intermetallic TiFe (Pm-3m)
functional: the RPA on formation and cohesion (on r²SCAN's orbitals)
RPA atomization energy per atom: 4.76 eV per atom